Simulation summary

We ran TM on Sc2CdO4 (space group R3m) and found that its computed direct band gap is 2.184 eV. We ran evGW0@r²SCAN on rhombohedral ordered Mg0.2Cd0.4Zn0.4Te (space group R3m) and found that its computed direct band gap is 2.001 eV. We ran CAM-B3LYP on monoclinic CsHF (space group C2/m) (+0.75% uniaxial strain along [100]) and found that its computed direct band gap is 10.43 eV. When orthorhombic ordered AlAs0.5Sb0.5 (space group Pmm2) (on the lattice of Ga2AsSb) is calculated with optB86b-vdW, the computed direct band gap is 0.644 eV.